r²SCAN+rVV10 predicts that an As-for-S substitution (next to 3 Hf) in HfZrS$_2$Se$_2$ in P3m1, #156 (+1% (0001) epitaxial strain, dopant fraction 1/8) has a theoretical occupied-unoccupied gap of 0.000 eV.
PBE0 gives a neutral Zn vacancy in ZnSiN$_2$ in R3m, #160 (28-site supercell) a theoretical occupied-unoccupied gap of 1.859 eV and a largest on-site spin moment of 0.400 μB.
LDA predicts that the neutral H interstitial in NiBrI in R3m, #160 (24-site supercell) has a theoretical occupied-unoccupied gap of 0.000 eV.
HSE06 predicts that a P-for-Se substitution in 1T-SnSSe (16.7% P-doped, under +0.75% (0001) epitaxial strain) has a theoretical occupied-unoccupied gap of 0.304 eV and a largest on-site spin moment of 0.255 μB.